a mean-field microkinetic model on optB88-vdW//rev-vdW-DF2 (worse than guessing on published processes) predicts that three-reactant thermal ALD of ruthenium on the Ru(0001) facet, with a [RuCl2(CO)3]2 dose, then a NH3 dose, then a H2 dose (doses: 10 Pa for 2 s then 100 Pa for 10 s then 100 Pa for 10 s, with 5 s purges) (remark: this model missed its lab check; the model has no sink for the precursor's carbon, so any that stays limits growth; self-limited growth) has a net Ru growth per cycle at 200 °C of 0.98 atoms/nm² and a net Ru growth per cycle at 300 °C of 1.7 atoms/nm².